Calculations on AlAs2In2P in Imm2 with DFT (PBE) yield an electron effective mass of 0.04 electron masses.
With r2SCAN meta-GGA, we obtain for Al2O6SrTi in R32 an electron effective mass of 1.52 electron masses.
Calculations on Bi2CaO6Sn in R-3 ((0001) plane strained biaxially by +0.75%) with PBE+D3(BJ) yield an electron effective mass of 0.56 electron masses.
With PW91, we obtain for R-Nb2O5 in C2/m an electron effective mass of 0.68 electron masses. In the lab, Nb2O5 (phase not stated) shows an electron mass of 3 m_e (density-of-states).
Calculations on C6PbSi5 in P3m1 with GFN1-xTB (tight binding) yield an electron effective mass of 0.75 electron masses.
Calculations on WMo3S4Se4 in P3m1 with r2SCAN+rVV10 yield an electron effective mass of 0.59 electron masses.
With DFT (PBEsol), we obtain for Ga2S2Te in I4_1md ((001) plane strained biaxially by -2.4%) an electron effective mass of 0.35 electron masses.
With r2SCAN+D3(BJ), we obtain for Ga2SSe in R3m (strained +2.25% in shear between [1-100] and [0001]) (remark: doubtful) an electron effective mass of 0.40 electron masses.
Calculations on AlO3Y in P3m1 with DFT (PBE) yield an electron effective mass of 0.39 electron masses.
With DFT (PBE), we obtain for GaSbTe3 in Cc an electron effective mass of 0.58 electron masses.
Calculations on a 2D slab of GaSe with PBE+D4 yield an electron effective mass of 0.16 electron masses.
Calculations on Li2O5SiTi in P4/nmm (biaxially strained by +1.5% in the (001) plane, cell otherwise fixed) with DFT (PBEsol) yield an electron effective mass of 2.14 electron masses.
With DFT (PBE), we obtain for α-H2Mg an electron effective mass of 0.48 electron masses.
With TPSS, we obtain for HgS2Zn in P6_3mc an electron effective mass of 0.08 electron masses.
Calculations on Lu2ScAlO6 in I4/m (at 8 GPa) with r2SCAN meta-GGA yield an electron effective mass of 0.85 electron masses.
Calculations on Na2O3Si in Cmc2_1 with r2SCAN+D4 yield an electron effective mass of 0.47 electron masses.